Computed values

We ran PBEsol on Pd2TeSeS2 (P1) (P1 order with 56% unlike pairs) and found that its energy relative to the P21 order is -0.106 meV/atom. We ran r2SCAN on rhombohedral CoPtAl<sub>2</sub> (R3, #146) (remark: doubtful: it includes the strain energy of another functional's geometry) and found that its energy relative to the P21 order is 50.56 meV/atom.